DFT results

r²SCAN gives Na2HF (R-3m, No. 166) an electron effective mass of 0.55 m₀.

r2SCAN+U gives Ba2LaFe3O8 (P4/mmm, No. 123) an electron effective mass of 2.50 m₀.

r2SCAN+rVV10 gives C16H14Cl2N4OZn (P-1, No. 2) an electron effective mass of 4.40 m₀.

r2SCAN+rVV10 gives RbLa2Br7 (Cmmm, No. 65) an electron effective mass of 50.00 m₀.